DFT results

Within r²SCAN+U, PbFeO(BO3) (Pnma) is found to have a density of 6.32 g/cm³ and an energy relative to competing phases of -5 meV per atom.